First-principles data

gaseous SnEt2Cl2, name: dichlorodiethyltin | binary-encounter-Bethe (BEB) theory on Hartree-Fock orbitals with an ωB97M-V threshold (remark: not checked against measurements) | maximum total ionisation cross section by electron impact 20.5 Å² | incident electron energy at maximum ionization cross section 70 eV
tungsten (W) [Im-3m], under (001)[100] shear, all other stress components relaxed | DFT (r2SCAN) | τ_true at shear strain γ = 1.4% 2.20 GPa | τ_true at shear strain γ = 3.5% 5.36 GPa | τ_true at shear strain γ = 7% 10.9 GPa | τ_true at shear strain γ = 10.5% 16.1 GPa | τ_true at shear strain γ = 14% 21.1 GPa | τ_true at shear strain γ = 17.5% 25.2 GPa
Mg2Ir5AlB2 [P4/mbm], r²SCAN geometry | r²SCAN + Boltzmann transport with a constant mean free path (remark: this method missed its lab check; so anisotropic that a polycrystal's value can lie far from the mean) | Hall carrier concentration nH at 295 K (from the magnitude of the mean RH) 3.58 ×10²² cm⁻³ | Hall mobility μH at 295 K per nanometer of mean free path 1.15 cm²/Vs
Li3Ga2 [R-3m], r²SCAN geometry | r²SCAN with spin–orbit coupling | mean Fermi velocity vF 10.3 ×10⁵ m/s
amorphous Si3N4 with 4.3 F and 4.3 NH per nm², reaction Ru(tmm)(CO)3 → Ru(tmm)(CO)2* + CO (Ru(tmm)(CO)3 = tricarbonyl(trimethylenemethane)ruthenium), 1.16 nm² cell, gas at 10 Pa | transition-state theory on r²SCAN+rVV10 (remark: not checked against measurements; its edge-sharing tetrahedra may be unusually reactive; one patch of a glass that a learned potential made; the slab has a lower form; with estimated vibrations) | activation energy from the local Arrhenius slope for gaseous product desorption at 250 °C 0.13 eV | log10 of the prefactor of desorption of the gaseous product in s⁻¹ at 250 °C 13.3 | lg(k_des/s⁻¹) for gaseous product desorption, T = 250 °C 12.1
short-circuited Ru(0001)/Hf0.5Zr0.5O2(111)/Ru(0001) capacitor with a polar Pca2_1 film, 6 cation planes thick, ordered alloy, hcp Ru strained to fit the film, abrupt single-domain model, polarization counted from cubic fluorite, polarized from bottom to top, with one O vacancy just above cation plane 1 from the bottom (by its place in the cubic fluorite), on a site that is fourfold in the bulk, one per 45 Å², neutral cell, planes counted from the interface that the polarization points away from | r²SCAN+rVV10 (remark: not checked against measurements) | band shift due to the defect at cation plane 1, relative to EF 0.22 eV | band shift due to the defect at cation plane 2, relative to EF -0.23 eV | band shift due to the defect at cation plane 3, relative to EF -0.17 eV | band shift due to the defect at cation plane 4, relative to EF -0.09 eV | band shift due to the defect at cation plane 5, relative to EF -0.05 eV | band shift due to the defect at cation plane 6, relative to EF -0.01 eV
(2×1) phase of H-covered Ge(001), reaction SiH2(g) + H* → SiH3* (insertion in a surface bond) at a surface Ge atom, slab model with a 2.56 nm² lateral cell | rev-vdW-DF2//r²SCAN+rVV10 (remark: not checked against measurements; a structure isn't fully relaxed) | overall reaction energy, from the separated reactants to the product -2.87 eV
ruthenium aluminide (RuAl) [Pm-3m], unsupported (100) film with a thickness of 1.04 nm, made, thickness 7 atomic layers, two Al-terminated surfaces, plus an ordered top-side F adlayer, areal density 5.6 at./nm², T = 300 K, I ∥ [010] | DFT (r2SCAN) (remark: not checked against measurements) | ballistic conductance per width G/W at -0.2 eV relative to the Fermi level 13.7 G₀/nm | ballistic conductance per width G/W at -0.1 eV relative to the Fermi level 12.9 G₀/nm | ballistic conductance per width G/W at +0.1 eV relative to the Fermi level 9.85 G₀/nm | ballistic conductance per width G/W at +0.2 eV relative to the Fermi level 8.62 G₀/nm
gaseous Ni(CO)3 | PBE0-D3(BJ) | distance from the central Ni to the ligand C atom 1.783 angstrom | q_IAO of the central Ni 0.48 e | QTAIM atomic charge q(Ni) at the central atom 0.46 e
amorphous 4:1:1 indium-gallium-zinc oxide, O atom (bonded to 3 In and 1 Zn; 2.62 Å from the defect) at an O vacancy holding one H (charge -1; as H on metal; the missing O was bonded to 3 In and 1 Zn; nearest metals Zn at 1.6 Å, In at 2.1 Å, In at 2.2 Å, In at 3.6 Å and In at 3.7 Å) | LAK on r²SCAN geometries (remark: such values missed their lab check; a learned potential made the glass; it may ionize in a larger cell; metals trap two of the electrons, and in HSE06 such forms are almost never as stable as charge +1; includes a lasting rearrangement of the glass; the sign means little, as η is near 1) | ¹⁷O quadrupole coupling C_Q (eQV_zz/h) 2.13 MHz
wurtzite GaN with Li on 4.17% of the cation sites and P on 4.17% of the cation sites, stress-free, one quasi-random Ga44Li2P2N48 cell | hybrid DFT (HSE06) (remark: this method missed its lab check) | calculated band gap (counting any defect levels) 2.96 eV
gaseous CrI⁻, septet, anion of: chromium monoiodide | PBE0-D3(BJ)//ωB97X-D3(BJ) (remark: the quintet is spin-contaminated, so the true gap may differ much; a ground state's spin is unsure) | septet → quintet electronic energy change ΔEel 0.44 eV